Q: What does DFT-HSE06 give for a Si dangling bond (backed by three Si) with added Br near the interface of SiO2 on Si0.75Ge0.25(001) strained to Si (0.8 Å into the Si0.75Ge0.25 from interface 2) (remark: one site in one model; the site was built around H, so may be tight; a lower structure may be missing; not checked against measurements)?
A: The passivation reaction energy (negative if exothermic) exchanging atoms with Br2 molecules (Fermi level at mid-gap of Si0.75Ge0.25) is -1.25 eV and the passivation reaction energy (negative if exothermic) from HBr, releasing 1/2 H2 (Fermi level at mid-gap of Si0.75Ge0.25) is -0.70 eV.